Calculations on a Zn atom (bonded to 4 O; 3.48 Å from the defect) at an O vacancy (charge 0; the missing O was bonded to 3 In and 1 Ga; nearest metals In at 2.0 Å, Ga at 2.0 Å, In at 2.2 Å, In at 2.5 Å and Zn at 3.5 Å) in low-density non-crystalline InGaZnO4 (mass density 4.75 g/cm³) with r2SCAN meta-GGA (remark: such values missed their lab check; a learned potential made the glass) yield a ⁶⁷Zn quadrupolar coupling constant C_Q of -16.3 MHz and an asymmetry parameter η of the electric field gradient tensor of 0.77.